{"formula": "MnPt5(010) slab", "sg": "Cmmm, #65", "case": "11.7 Å thick", "xc": "HSE06", "remark": "doubtful: it includes the strain energy of another functional's geometry", "surface energy σ [J/m^2]": 1.90}
{"formula": "β-NaFeO2-type lithium thioindate(100) slab", "case": "3.4 Å thick", "xc": "r²SCAN+D3(BJ)-ATM", "surface energy σ [J/m^2]": 0.52}
{"formula": "ordered LaAs0.5Sb0.5(110) slab", "sg": "P4/mmm, #123", "case": "9.4 Å thick", "xc": "PET-OMat-S (machine-learned potential)", "surface energy σ [J/m^2]": 0.49}
{"formula": "niobium(111) slab", "sg": "Fd-3m, #227", "case": "15.4 Å thick", "xc": "HSEsol", "remark": "doubtful: it includes the strain energy of another functional's geometry", "surface energy σ [J/m^2]": 2.73, "measured": "Nb (Im-3m): mean surface energy 2.21 J/m² (at melting point, in vacuum, zero creep)"}
{"formula": "PuRh3", "sg": "Pm-3m", "case": "(111) surface, 6.8 Å film", "xc": "HISS", "remark": "doubtful: it includes the strain energy of another functional's geometry", "surface energy σ [J/m^2]": 0.72}
{"formula": "Fe5Pt2PdNi2(110) slab", "sg": "P4/mmm, #123", "case": "3.7 Å thick", "xc": "PBEsol", "surface energy σ [J/m^2]": 2.42}
{"formula": "Ca2SF2", "sg": "P-3m1", "case": "(11-20) surface, 9.7 Å film", "xc": "r²SCAN", "surface energy σ [J/m^2]": 0.80}
{"formula": "Pt4ZnAl3(100) slab", "sg": "I4/mmm, #139", "case": "4.0 Å thick", "xc": "HSE06", "remark": "doubtful: it includes the strain energy of another functional's geometry", "surface energy σ [J/m^2]": 1.61}
{"formula": "SrZn2P2(100) slab", "sg": "I4/mmm, #139", "case": "11.7 Å thick", "xc": "r²SCAN", "surface energy σ [J/m^2]": 0.93}
{"formula": "Ti2CuH2(100) slab", "sg": "I4/mmm, #139", "case": "7.8 Å thick", "xc": "OFR2", "remark": "doubtful: it includes the strain energy of another functional's geometry", "surface energy σ [J/m^2]": 1.95}
{"formula": "NaCdSbS3(110) slab", "sg": "C2/c, #15", "case": "8.5 Å thick", "xc": "LAK", "remark": "doubtful: it includes the strain energy of another functional's geometry", "surface energy σ [J/m^2]": 0.43}
{"formula": "Fe2Co5Si", "sg": "Pbam", "case": "(100) surface, 9.6 Å film", "xc": "PET-OMat-S (machine-learned potential)", "surface energy σ [J/m^2]": 2.53}
{"formula": "RbLiWO4(100) slab", "sg": "I-4, #82", "case": "11.5 Å thick", "xc": "r²SCAN", "surface energy σ [J/m^2]": 0.31}
{"formula": "Hf5NbRh4(110) slab", "sg": "P4/mmm, #123", "case": "7.0 Å thick", "xc": "HSE06", "remark": "doubtful: it includes the strain energy of another functional's geometry", "surface energy σ [J/m^2]": 1.83}
{"formula": "RuPd5GeSi2", "sg": "Amm2", "case": "(110) surface, 3.5 Å film", "xc": "HSE06", "remark": "doubtful: it includes the strain energy of another functional's geometry", "surface energy σ [J/m^2]": 1.52}
{"formula": "TlCuBiCl6", "sg": "C2", "case": "(100) surface, 3.5 Å film", "xc": "GAM", "remark": "doubtful: it includes the strain energy of another functional's geometry", "surface energy σ [J/m^2]": 0.15}
{"formula": "ScTeSe(010) slab", "sg": "Cmcm, #63", "case": "14.5 Å thick", "xc": "r²SCAN", "surface energy σ [J/m^2]": 0.55}
{"formula": "K3LaF6(010) slab", "sg": "C2/m, #12", "case": "13.3 Å thick", "xc": "SevenNet-l3i5 (machine-learned potential)", "surface energy σ [J/m^2]": 0.25}
{"formula": "ScBN2(11-20) slab", "sg": "P3m1, #156", "case": "6.1 Å thick", "xc": "LDA", "remark": "doubtful: it includes the strain energy of another functional's geometry", "surface energy σ [J/m^2]": -0.67}
{"formula": "gamma-BeCu(110) slab", "case": "20.7 Å thick", "xc": "r²SCAN", "surface energy σ [J/m^2]": 2.02}
{"formula": "Hf2Zr2CN", "sg": "Cmmm", "case": "(100) surface, 7.5 Å film", "xc": "PET-OMat-S (machine-learned potential)", "surface energy σ [J/m^2]": 1.72}
{"formula": "FeCo3Ni2", "sg": "C2/m", "case": "(100) surface, 10.4 Å film", "xc": "HSE12s", "remark": "doubtful: it includes the strain energy of another functional's geometry", "surface energy σ [J/m^2]": 1.35}
{"formula": "Cs2RhF4Cl2(100) slab", "sg": "I4/mmm, #139", "case": "10.4 Å thick", "xc": "HSE06", "surface energy σ [J/m^2]": 0.12}
{"formula": "CaIr2Zn4(101) slab", "sg": "I4/mmm, #139", "case": "8.2 Å thick", "xc": "HSEsol", "remark": "doubtful: it includes the strain energy of another functional's geometry", "surface energy σ [J/m^2]": 1.61}